Computed values

Formula	Functional	Remark	Result
BaSnO3/Sr0.5Pb0.5SnO3 on Sr0.5Pb0.5SnO3(001)	a dielectric-dependent hybrid + SOC	-	ΔEv (BaSnO₃ relative to Sr₀.₅Pb₀.₅SnO₃) -0.992 eV; theoretical band gap of BaSnO₃ 3.394 eV; theoretical band gap of Sr₀.₅Pb₀.₅SnO₃ 3.290 eV
LaAl0.5Y0.5O3/La0.5Bi0.5ScO3 on LaInO3(001)	a dielectric-dependent hybrid + SOC	-	ΔEv (LaAl₀.₅Y₀.₅O₃ relative to La₀.₅Bi₀.₅ScO₃) -0.638 eV; theoretical band gap of LaAl₀.₅Y₀.₅O₃ 6.503 eV; theoretical band gap of La₀.₅Bi₀.₅ScO₃ 3.857 eV
AlN/In₀.₁₂₅Al₀.₅Ga₀.₃₇₅N heterostructure, (0001) orientation, at the in-plane lattice constant of AlN	HSE06 + SOC	this method failed a lab check: barrier for holes	ΔEv (AlN relative to In₀.₁₂₅Al₀.₅Ga₀.₃₇₅N) -0.755 eV
β-Al0.25Ga1.75O3/β-Al0.25In0.25Ga1.5O3 on β-Al0.25In0.25Ga1.5O3(001)	a dielectric-dependent hybrid + SOC	this method failed a lab check: barrier for holes	ΔEv (β-Al₀.₂₅Ga₁.₇₅O₃ relative to β-Al₀.₂₅In₀.₂₅Ga₁.₅O₃) 0.030 eV
β-Al₁.₂₅In₀.₂₅Ga₀.₅O₃/β-(InₓGa₁₋ₓ)₂O₃ (x = 0.125) heterostructure, (2̄01) orientation, at the in-plane lattice constant of β-AlIn₀.₂₅Ga₀.₇₅O₃	a dielectric-dependent hybrid + SOC	this method failed a lab check: barrier for holes	ΔEv (β-Al₁.₂₅In₀.₂₅Ga₀.₅O₃ relative to β-In₀.₂₅Ga₁.₇₅O₃) -0.287 eV
β-AlInₓGa₁₋ₓO₃ (x = 0.25)/β-Ga₂O₃ heterostructure, (001) orientation, at the in-plane lattice constant of β-Ga₂O₃	a dielectric-dependent hybrid + SOC	this method failed a lab check: barrier for holes	ΔEv (β-AlIn₀.₂₅Ga₀.₇₅O₃ relative to β-Ga₂O₃) -0.138 eV
BaₓSr₁₋ₓTiO₃ (x = 0.5)/KₓAg₁₋ₓNbO₃ (x = 0.5) heterostructure, (001) orientation, at the in-plane lattice constant of SrTiO₃	a dielectric-dependent hybrid + SOC	-	ΔEv (Ba₀.₅Sr₀.₅TiO₃ relative to K₀.₅Ag₀.₅NbO₃) -0.276 eV; theoretical band gap of Ba₀.₅Sr₀.₅TiO₃ 3.300 eV; theoretical band gap of K₀.₅Ag₀.₅NbO₃ 2.588 eV
Ge/Zn0.75Mg0.25Se on Ge(110)	HSE06 + SOC	-	ΔEv (Ge relative to Zn₀.₇₅Mg₀.₂₅Se) 1.715 eV; theoretical band gap of Ge 0.716 eV; theoretical band gap of Zn₀.₇₅Mg₀.₂₅Se 2.550 eV
SrSnₓGe₁₋ₓO₃ (x = 0.5)/NaTaO₃ heterostructure, (001) orientation, at the in-plane lattice constant of SrTiO₃	a dielectric-dependent hybrid + SOC	-	ΔEv (SrSn₀.₅Ge₀.₅O₃ relative to NaTaO₃) 0.047 eV; theoretical band gap of SrSn₀.₅Ge₀.₅O₃ 3.651 eV; theoretical band gap of NaTaO₃ 4.452 eV
LaGaₓLu₁₋ₓO₃ (x = 0.5)/CaₓPb₁₋ₓZrO₃ (x = 0.5) heterostructure, (001) orientation, at the in-plane lattice constant of LaInO₃	a dielectric-dependent hybrid + SOC	-	ΔEv (LaGa₀.₅Lu₀.₅O₃ relative to Ca₀.₅Pb₀.₅ZrO₃) -0.659 eV; theoretical band gap of LaGa₀.₅Lu₀.₅O₃ 6.408 eV; theoretical band gap of Ca₀.₅Pb₀.₅ZrO₃ 4.360 eV
In₀.₅Ga₀.₅As₀.₃₁₂₅P₀.₆₈₇₅/ZnS₁₋ₓSeₓ (x = 0.625) heterostructure, (110) orientation, at the in-plane lattice constant of Ge	HSE06 + SOC	-	ΔEv (In₀.₅Ga₀.₅As₀.₃₁₂₅P₀.₆₈₇₅ relative to ZnS₀.₃₇₅Se₀.₆₂₅) 0.852 eV; theoretical band gap of In₀.₅Ga₀.₅As₀.₃₁₂₅P₀.₆₈₇₅ 1.552 eV; theoretical band gap of ZnS₀.₃₇₅Se₀.₆₂₅ 2.409 eV
Al₀.₁₈₇₅Ga₀.₈₁₂₅As₀.₈₇₅P₀.₁₂₅/Ge heterostructure, (110) orientation, at the in-plane lattice constant of GaAs	HSE06 + SOC	-	ΔEv (Al₀.₁₈₇₅Ga₀.₈₁₂₅As₀.₈₇₅P₀.₁₂₅ relative to Ge) -0.742 eV; theoretical band gap of Al₀.₁₈₇₅Ga₀.₈₁₂₅As₀.₈₇₅P₀.₁₂₅ 1.615 eV; theoretical band gap of Ge 0.711 eV
BaHf0.5Ti0.5O3/SrSnO3 on KNbO3(001)	a dielectric-dependent hybrid + SOC	-	ΔEv (BaHf₀.₅Ti₀.₅O₃ relative to SrSnO₃) 0.589 eV; theoretical band gap of BaHf₀.₅Ti₀.₅O₃ 4.250 eV; theoretical band gap of SrSnO₃ 4.494 eV
AlN/Al0.4375Ga0.5625N on AlN(10−10)	HSE06 + SOC	this method failed a lab check: barrier for holes	ΔEv (AlN relative to Al₀.₄₃₇₅Ga₀.₅₆₂₅N) -0.524 eV
HgₓCd₁₋ₓS (x = 0.4375)/InP heterostructure, (110) orientation, at the in-plane lattice constant of MgS₀.₁₈₇₅Se₀.₈₁₂₅	HSE06 + SOC	-	ΔEv (Hg₀.₄₃₇₅Cd₀.₅₆₂₅S relative to InP) -0.457 eV; theoretical band gap of Hg₀.₄₃₇₅Cd₀.₅₆₂₅S 1.270 eV; theoretical band gap of InP 1.390 eV
ZnSe₁₋ₓTeₓ (x = 0.125)/AlₓGa₁₋ₓAs (x = 0.4375) heterostructure, (110) orientation, at the in-plane lattice constant of Al₀.₈₇₅Ga₀.₁₂₅As	HSE06 + SOC	-	ΔEv (ZnSe₀.₈₇₅Te₀.₁₂₅ relative to Al₀.₄₃₇₅Ga₀.₅₆₂₅As) -0.492 eV; theoretical band gap of ZnSe₀.₈₇₅Te₀.₁₂₅ 2.078 eV; theoretical band gap of Al₀.₄₃₇₅Ga₀.₅₆₂₅As 1.891 eV
KₓAg₁₋ₓNbO₃ (x = 0.5)/KNbO₃ heterostructure, (001) orientation, at the in-plane lattice constant of NdScO₃	a dielectric-dependent hybrid + SOC	-	ΔEv (K₀.₅Ag₀.₅NbO₃ relative to KNbO₃) 0.233 eV; theoretical band gap of K₀.₅Ag₀.₅NbO₃ 2.705 eV; theoretical band gap of KNbO₃ 2.856 eV
Ge/Zn0.8125Cd0.0625Mg0.125Se on Ge(110)	HSE06 + SOC	-	ΔEv (Ge relative to Zn₀.₈₁₂₅Cd₀.₀₆₂₅Mg₀.₁₂₅Se) 1.596 eV; theoretical band gap of Ge 0.716 eV; theoretical band gap of Zn₀.₈₁₂₅Cd₀.₀₆₂₅Mg₀.₁₂₅Se 2.341 eV
β-(AlₓGa₁₋ₓ)₂O₃ (x = 0.25)/β-(AlₓGa₁₋ₓ)₂O₃ (x = 0.375) heterostructure, (001) orientation, at the in-plane lattice constant of β-Al₁.₂₅In₀.₂₅Ga₀.₅O₃	a dielectric-dependent hybrid + SOC	this method failed a lab check: barrier for holes	ΔEv (β-Al₀.₅Ga₁.₅O₃ relative to β-Al₀.₇₅Ga₁.₂₅O₃) 0.086 eV
SrSnO₃/YInO₃ heterostructure, (001) orientation, at the in-plane lattice constant of SrSnO₃	a dielectric-dependent hybrid + SOC	-	ΔEv (SrSnO₃ relative to YInO₃) -0.803 eV; theoretical band gap of SrSnO₃ 4.281 eV; theoretical band gap of YInO₃ 4.747 eV
β-(AlₓGa₁₋ₓ)₂O₃ (x = 0.625)/β-(AlₓGa₁₋ₓ)₂O₃ (x = 0.375) heterostructure, (001) orientation, at the in-plane lattice constant of β-Al₁.₂₅Ga₀.₇₅O₃	a dielectric-dependent hybrid + SOC	this method failed a lab check: barrier for holes	ΔEv (β-Al₁.₂₅Ga₀.₇₅O₃ relative to β-Al₀.₇₅Ga₁.₂₅O₃) -0.137 eV
LaScₓIn₁₋ₓO₃ (x = 0.5)/BaZrₓHf₁₋ₓO₃ (x = 0.5) heterostructure, (001) orientation, at the in-plane lattice constant of LaSc₀.₅In₀.₅O₃	a dielectric-dependent hybrid + SOC	-	ΔEv (LaSc₀.₅In₀.₅O₃ relative to BaZr₀.₅Hf₀.₅O₃) 0.507 eV; theoretical band gap of LaSc₀.₅In₀.₅O₃ 6.361 eV; theoretical band gap of BaZr₀.₅Hf₀.₅O₃ 5.495 eV
InₓGa₁₋ₓAs (x = 0.125)/MgS heterostructure, (110) orientation, at the in-plane lattice constant of GaAs	HSE06 + SOC	-	ΔEv (In₀.₁₂₅Ga₀.₈₇₅As relative to MgS) 2.727 eV; theoretical band gap of In₀.₁₂₅Ga₀.₈₇₅As 1.108 eV; theoretical band gap of MgS 4.532 eV
K₀.₅Ag₀.₅Nb₀.₇₅Sb₀.₂₅O₃/PbZrO₃ heterostructure, (001) orientation, at the in-plane lattice constant of PrScO₃	a dielectric-dependent hybrid + SOC	-	ΔEv (K₀.₅Ag₀.₅Nb₀.₇₅Sb₀.₂₅O₃ relative to PbZrO₃) -0.756 eV; theoretical band gap of K₀.₅Ag₀.₅Nb₀.₇₅Sb₀.₂₅O₃ 2.929 eV; theoretical band gap of PbZrO₃ 3.365 eV
Ge/Zn0.9375Cd0.0625Se on Ge(110)	HSE06 + SOC	-	ΔEv (Ge relative to Zn₀.₉₃₇₅Cd₀.₀₆₂₅Se) 1.504 eV; theoretical band gap of Ge 0.716 eV; theoretical band gap of Zn₀.₉₃₇₅Cd₀.₀₆₂₅Se 2.235 eV
ZnS₁₋ₓSeₓ (x = 0.8125)/Ge heterostructure, (110) orientation, at the in-plane lattice constant of GaAs	HSE06 + SOC	-	ΔEv (ZnS₀.₁₈₇₅Se₀.₈₁₂₅ relative to Ge) -1.621 eV; theoretical band gap of ZnS₀.₁₈₇₅Se₀.₈₁₂₅ 2.358 eV; theoretical band gap of Ge 0.711 eV
SrHf0.25Ti0.75O3/K0.5Ag0.5NbO3 on K0.5Ag0.5NbO3(001)	a dielectric-dependent hybrid + SOC	-	ΔEv (SrHf₀.₂₅Ti₀.₇₅O₃ relative to K₀.₅Ag₀.₅NbO₃) -0.379 eV; theoretical band gap of SrHf₀.₂₅Ti₀.₇₅O₃ 3.692 eV; theoretical band gap of K₀.₅Ag₀.₅NbO₃ 2.731 eV
BaₓSr₁₋ₓTiO₃ (x = 0.5)/BaHfₓTi₁₋ₓO₃ (x = 0.25) heterostructure, (001) orientation, at the in-plane lattice constant of Ba₀.₅Sr₀.₅TiO₃	a dielectric-dependent hybrid + SOC	-	ΔEv (Ba₀.₅Sr₀.₅TiO₃ relative to BaHf₀.₂₅Ti₀.₇₅O₃) 0.291 eV; theoretical band gap of Ba₀.₅Sr₀.₅TiO₃ 3.286 eV; theoretical band gap of BaHf₀.₂₅Ti₀.₇₅O₃ 3.484 eV
AlₓGa₁₋ₓN (x = 0.25)/In₀.₁₂₅Al₀.₆₂₅Ga₀.₂₅N heterostructure, (0001) orientation, at the in-plane lattice constant of AlN	HSE06 + SOC	this method failed a lab check: barrier for holes	ΔEv (Al₀.₂₅Ga₀.₇₅N relative to In₀.₁₂₅Al₀.₆₂₅Ga₀.₂₅N) 0.037 eV
Si0.0625Ge0.9375/In0.5Al0.5P on Ge(110)	HSE06 + SOC	-	ΔEv (Si₀.₀₆₂₅Ge₀.₉₃₇₅ relative to In₀.₅Al₀.₅P) 1.287 eV; theoretical band gap of Si₀.₀₆₂₅Ge₀.₉₃₇₅ 0.740 eV; theoretical band gap of In₀.₅Al₀.₅P 2.166 eV
In₀.₁₈₇₅Al₀.₅Ga₀.₃₁₂₅N/AlₓGa₁₋ₓN (x = 0.0625) heterostructure, (101̄0) orientation, at the in-plane lattice constant of GaN	HSE06 + SOC	this method failed a lab check: barrier for holes	ΔEv (In₀.₁₈₇₅Al₀.₅Ga₀.₃₁₂₅N relative to Al₀.₀₆₂₅Ga₀.₉₃₇₅N) -0.138 eV
β-Al0.25Ga1.75O3/β-Al0.5In0.25Ga1.25O3 on β-Al0.5In0.25Ga1.25O3(010)	a dielectric-dependent hybrid + SOC	this method failed a lab check: barrier for holes	ΔEv (β-Al₀.₂₅Ga₁.₇₅O₃ relative to β-Al₀.₅In₀.₂₅Ga₁.₂₅O₃) -0.064 eV